Task: estimate the r²SCAN result for antimony substituting for niobium (site 1 of 2) in NbSiC2 (P3m1, #156) (sublattice concentration 1/8).
Answer: density of states within about 0.4 eV of the Fermi energy 0.329 states/eV per atom

Q: What does PBE+D3(BJ) give for ZrSnS2Se2 (P2/m, #10) ((100) biaxial strain ε∥ = +3%, ordered-cell indexing)?
A: The density of states within about 0.4 eV of the Fermi energy is 0.249 states/eV per atom.

Q: What does GGA-PBEsol give for AgSe3 (Im-3m, #229) (remark: doubtful)?
A: The density of states within about 0.4 eV of the Fermi energy is 0.461 states/eV per atom.

Q: What does GGA-PBE give for cobalt substituting for osmium in CsCl-type ZrOs (doped with 25% cobalt)?
A: The density of states within about 0.4 eV of the Fermi energy is 0.423 states/eV per atom, the spin polarization ratio near the Fermi energy is 26.03 %, the net μ_spin per cell is 1.042 μ_B and the largest local spin magnetic moment μ_spin is 1.216 μ_B.

Q: What does PBEsol+D3(BJ) give for the neutral hydrogen vacancy in Na2H (P-3m1, #164) (periodic cell with 27 atoms)?
A: The density of states within about 0.4 eV of the Fermi energy is 0.210 states/eV per atom.

Q: What does r²SCAN give for Pt5Rh3 (I4/mmm) (under -0.5% of biaxial strain in the (001) plane)?
A: The density of states within about 0.4 eV of the Fermi energy is 1.529 states/eV per atom.

Q: What does GGA-PBEsol give for CuNi7 (Fm-3m, #225)?
A: The density of states within about 0.4 eV of the Fermi energy is 1.452 states/eV per atom, the spin polarization ratio near the Fermi energy is -55.73 % and the largest local spin magnetic moment μ_spin is 0.601 μ_B.

Task: estimate the r²SCAN result for platinum substituting for iridium in A15 Ti3Ir (sublattice concentration 1/8).
Answer: density of states within about 0.4 eV of the Fermi energy 1.209 states/eV per atom

Task: estimate the r2SCAN+D3(BJ)-ATM result for ZrMoS4 (P-6m2, #187) (with -1.6% equibiaxial strain applied parallel to (0001)).
Answer: density of states within about 0.4 eV of the Fermi energy 0.140 states/eV per atom

Task: estimate the GGA-PBEsol result for Zr3TiC4 (Pm-3m, #221).
Answer: density of states within about 0.4 eV of the Fermi energy 0.163 states/eV per atom

Q: What does r2SCAN+rVV10 give for TiMo3S4Se4 (Pmm2)?
A: The density of states within about 0.4 eV of the Fermi energy is 0.291 states/eV per atom.

Q: What does GGA-PBE give for molybdenum substituting for manganese in L10-ordered MnGa (doped with 12.5% molybdenum and biaxially strained by +1.5% in the (001) plane)?
A: The density of states within about 0.4 eV of the Fermi energy is 0.560 states/eV per atom, the spin polarization ratio near the Fermi energy is -18.21 %, the net μ_spin per cell is 18.49 μ_B and the largest local spin magnetic moment μ_spin is 2.654 μ_B.

Q: What does PBE+D3(BJ) give for the neutral lithium vacancy in LiTi3S6 (P-3m1, #164) (periodic cell with 40 atoms)?
A: The density of states within about 0.4 eV of the Fermi energy is 0.316 states/eV per atom.

Q: What does r2SCAN+rVV10 give for iron substituting for nickel (next to 1 Ge, 6 Ni and 6 Si) in Ni4GeSi3 (R3, #146) (sublattice concentration 1/16) (remark: doubtful: the average over energy may be far from the value at the Fermi level itself, and can even change the other way)?
A: The density of states within about 0.4 eV of the Fermi energy is 0.378 states/eV per atom.

Q: What does GGA-PBE give for silicon substituting for aluminum in CoAl3 (Pm-3m, #221) (sublattice concentration 1/24)?
A: The density of states within about 0.4 eV of the Fermi energy is 0.418 states/eV per atom.

Q: What does LDA give for PtNiTe2 (R3m, #160) (with +1% equibiaxial strain applied parallel to (0001))?
A: The density of states within about 0.4 eV of the Fermi energy is 0.530 states/eV per atom.